First-principles data

With r2SCAN, we obtain for NiAs-type NbS a density ρ of 6.65 g/cm^3, an E_compound − E_competing phases of 77 meV atom⁻¹, a crystal binding energy relative to isolated atoms of 5.77 eV/atom and a total DOS at the Fermi energy of 0.68 per eV per atom. Calculations on Zn4Ti3Mo3O16 in Pmc2_1 with r²SCANh yield a mean atomic volume of 10.9 Å³/atom. With r²SCAN+rVV10, we obtain for Li4ZnAs2 in R3m a lowest optical phonon frequency at Γ of 89 cm⁻¹ and an ω_max(Γ) with LO–TO splitting of 481 cm⁻¹. With r²SCAN+rVV10, we obtain for KInCl2 in Fm-3m a calculated E_g^dir of 3.81 eV. Calculations on EuNbN2 in R-3m with PBEsol, at 300 K with vibrations yield a vibrationally corrected PBEsol equilibrium volume at 300 K of 12.53 Å³/atom. Calculations on VSi in Cmcm with r2SCAN yield a magnetization M of 0.00 μB per atom. Calculations on CrB-type ScGa with PBEsol yield a density ρ of 4.91 g/cm^3 and a total DOS at the Fermi energy of 0.90 per eV per atom. With the Bethe-Salpeter equation (on r²SCAN's bands), we obtain for ZnMoO4 in P2/c an E_b^BSE (lowest singlet exciton) of 0.403 eV, an E(first bright exciton) − E(S_1) of 0.000 meV, a total oscillator strength per unit volume of the lowest-energy bright exciton of 0.52 per nm³, a f_osc (first bright exciton, optimal polarization) of 1.6 per nm³ and a singlet–triplet energy gap ΔE_ST of 109.2 meV. Calculations on SrCd5Zn2 in Immm with r²SCAN, from the optical spectrum yield an ω_p,intra of 5.86 eV. Calculations on Zr2TcAg in Fm-3m with PBE yield a density ρ of 8.49 g/cm^3, an E_compound − E_competing phases of 60 meV atom⁻¹, a crystal binding energy relative to isolated atoms of 5.64 eV/atom and a total DOS at the Fermi energy of 0.84 per eV per atom. With r2SCAN, we obtain for CsBaF3 in R3c a mean atomic volume of 24.9 Å³/atom. Calculations on Na3Ba5Ir in I4mm with PBEsol yield a formation enthalpy of -0.06 eV/atom.